Task: estimate the rev-vdW-DF2 result for N-adsorbed RuSi(110) (CsCl-type, mixed Ru/Si termination) (0.97 nm² cell) (remark: the surface itself rearranges; lies above a mixture of thinner and denser layers in rev-vdW-DF2).
Answer: WF at 10.3 per nm² 6.07 eV, mean net charge per adsorbate from Bader analysis, coverage 10.3 per nm² -1.75 e, WF at 13.4 per nm² 6.00 eV and mean net charge per adsorbate from Bader analysis, coverage 13.4 per nm² -1.69 e